Calculated properties

| Crystal | Space group | Case | Theory | Average volume per atom [Å^3/atom] |
|---|---|---|---|---|
| Cs2WO2S2 | C2/c | -2.25% biaxial strain in the (001) plane | PET-OMat-S (machine-learned potential) | 31 |